{"compound": "YAgSe2", "space_group": "P212121", "system": "electrons", "method": "r2SCAN + spin-orbit coupling", "Seebeck coefficient (1e+18 cm⁻³ doping, 900 K) [μV K⁻¹]": -705, "Seebeck coefficient (1e+19 cm⁻³ doping, 900 K) [μV K⁻¹]": -507, "Seebeck coefficient (1e+20 cm⁻³ doping, 900 K) [μV K⁻¹]": -311, "Seebeck coefficient (1e+21 cm⁻³ doping, 900 K) [μV K⁻¹]": -134}
{"compound": "Ca2(BO3)Cl", "space_group": "P21/c", "system": "electron carriers", "method": "r2SCAN + spin-orbit coupling", "Seebeck coefficient (1e+18 cm⁻³ doping, 900 K) [μV K⁻¹]": -558, "Seebeck coefficient (1e+19 cm⁻³ doping, 900 K) [μV K⁻¹]": -361, "Seebeck coefficient (1e+20 cm⁻³ doping, 900 K) [μV K⁻¹]": -179, "Seebeck coefficient (1e+21 cm⁻³ doping, 900 K) [μV K⁻¹]": -83}